Computed values

Si(100)-(2×1), with one OH and one H on each dimer, and every OH on the same side of the row, surface Si atom (bonded to H and 2 Si, and to P of the adsorbate; 1.5 Å below the adsorbate-free surface's top heavy atom) beside reacted PCl3 (split into Cl2P (on Si) and Cl (on Si)), coverage 0.85 per nm²
functional: HSE06 ΔSCF on r2SCAN+rVV10 geometries
remark: its lab check passed, but had no case like this; the surface is metastable, as it has a lower form; other products may be lower
Si 2p3/2 core-level binding energy (CLBE, from the surface's pre-adsorption vacuum level, aligned to one measured peak): 104.18 eV
Si 2p3/2 relative binding energy (substrate line set to zero): 0.50 eV

bare C54-TiSi2(001), Si atom (bonded to 2 Si and 2 Ti of the surface) of reacted SiCl2 (split into Si (on Si and Ti) and 2 × Cl (on Ti)), coverage 0.64 per nm²
functional: RPBE ΔSCF on r2SCAN+rVV10 geometries
remark: its lab check passed, but had no case like this; the thin slab distorts; the surface is metastable, as it has a lower form; other products may be lower
E_B(Si 2p3/2) (E_F = 0, calibrated to one experimental line): 98.34 eV
Si 2p3/2 relative binding energy (substrate line set to zero): -0.74 eV

NH-terminated TiN(111) (1 ML of NH on the sites of the next N layer), Si atom (in C4H12NSi; bonded to 2 H and N, and to N of the surface) of the adsorbed product of the step N-H* + SiH2(NEt2)2 → N-SiH2(NEt2)* + HNEt2, coverage 1.08 per nm²
functional: r2SCAN ΔSCF on r2SCAN+rVV10 geometries
remark: its lab check passed, but had no case like this; an idealized termination; the product may have lower forms; the hole is probably overscreened in this small cell
E_B(Si 2p3/2) (E_F = 0, calibrated to one experimental line): 101.24 eV

Si0.5Ge0.5(100)-(2×1), with one Cl on each dimer atom, Si atom (in H8NSi3; bonded to 2 H and N, and to Cl of the surface) of reacted trisilylamine (split into ClH8NSi3 (with Cl from the slab, with no bond to the surface) and H (on Ge)), coverage 0.82 per nm²
functional: r2SCAN ΔSCF on r2SCAN+rVV10 geometries
remark: its lab check passed, but had no case like this; one random arrangement of the alloy; other products may be lower
Si 2p3/2 core-level binding energy (CLBE, from the surface's pre-adsorption vacuum level, aligned to one measured peak): 107.18 eV
Si 2p3/2 relative binding energy (substrate line set to zero): 1.87 eV
initial-state contribution to the substrate-referenced silicon 2p3/2 binding-energy shift: -0.39 eV
final-state contribution to the Si 2p3/2 core-level shift relative to the substrate peak: 2.26 eV

a-HfO₂ (6.7 OH/nm²), Si atom (in C2H6ClSi; bonded to 2 C and Cl, and to O of the surface) of reacted SiMe2Cl2 (split into C2H6ClSi (on O) and Cl (on Hf)), coverage 0.84 per nm²
functional: PBEsol ΔSCF on r2SCAN+rVV10 geometries
remark: its lab check passed, but had no case like this; one small patch, and a learned potential made the glass; other products may be lower
Si 2p3/2 core-level binding energy (CLBE, from the surface's pre-adsorption vacuum level, aligned to one measured peak): 106.07 eV

bare β-Si3N4(0001), surface Si atom (bonded to 3 N, and to O of the adsorbate; 0.3 Å below the adsorbate-free surface's top heavy atom; Si-N 1.69 to 1.78 Å, Si-adsorbate O 1.68 Å) beside intact adsorbed Mo(CO)6, coverage 0.67 per nm²
functional: PBEsol ΔSCF on r2SCAN+rVV10 geometries
remark: its lab check passed, but had no case like this; the surface is metastable, as it has a lower form; at best metastable, as a reacted form is lower
Si 2p3/2 core-level binding energy (CLBE, from the surface's pre-adsorption vacuum level, aligned to one measured peak): 107.75 eV
Si 2p3/2 relative binding energy (substrate line set to zero): 1.03 eV